CHGNet 0.3.0 (machine-learned potential) gives triclinic In$_3$AlSc$_2$N$_6$ (P1, no. 1) (-0.75% biaxial strain in the (010) plane) a volume of 15 Å3/atom.